First-principles data

When near-interface N vacancy in Si3N4/GaN(1-100) (z = 1.3 Å into a-Si3N4 (z = 0 at interface 2), bonding neighbors: 3 Si) is calculated with HSE06 (remark: one site in one model; a metastable level; the defect moves or rebonds away from this site; not converged with the cell's size; this method missed its lab check), the position of the vertical +3 → +2 level above the top of the valence band of GaN is 3.16 eV, the relaxation energy after the vertical transition from charge +3 to +2 is 1.20 eV, the position of the vertical +2 → +3 level above the top of the valence band of GaN is 0.91 eV, the relaxation energy after the vertical transition from charge +2 to +3 is 1.05 eV and the ΔQ (+3/+2) is 2.2 amu^½ Å. When N on O's site near the interface of SiO2 on the polar faces of GaN (2.0 Å into the amorphous SiO2 from interface 2, the N face, (000-1), of GaN against SiO2, at a site bonded to 1 Ga + 1 Si) is calculated with HSE06 (remark: one site in one model; this method missed its lab check; includes rebonding), the position of the vertical 0 → -1 level above the top of the valence band of GaN is 3.99 eV, the relaxation energy after the vertical transition from charge 0 to -1 is 2.02 eV, the position of the vertical -1 → 0 level above the top of the valence band of GaN is 0.90 eV, the relaxation energy after the vertical transition from charge -1 to 0 is 1.07 eV and the ΔQ (0/-1) is 13.6 amu^½ Å.